Simulation summary

- amorphous oxide with a metal composition of In:Ga:Zn = 1:2:1, H atom (neighbours Ga at 1.54 Å (which has 3 O); nearest O at 2.57 and 2.80 Å) at an O vacancy holding one H (charge +1; as H on metal; the missing O was bonded to 1 In and 2 Ga; nearest metals Ga at 1.7 Å, In at 2.7 Å, Ga at 2.9 Å, Ga at 3.0 Å and Zn at 3.1 Å): HSE06 on r²SCAN geometries (remark: such values missed their lab check, which had only other elements; a learned potential made the glass) ²H C_Q 0.083 MHz, quadrupolar asymmetry 0.03